Calculated properties

Q: What does PBEsol on rescaled r2SCAN geometries give for cleavage fracture on a (111) plane decorated with Ca_Rh substitutional defects in elemental rhodium (space group Fm-3m, cubic) (Γ_Ca = 4.0 nm⁻² (1 per 4 primitive 2D cells), cell charge q = 0, cleaved between atomic planes spaced by 2.19 Å) (remark: the same calculation in r2SCAN missed its lab check; may be of another magnetic state)?
A: The E_seg per Ca atom (bulk → relaxed cleavage surface, negative values weaken cohesion) is -2.01 eV and the relative shift of the relaxed separation work from the pure-crystal value is -26.5 %.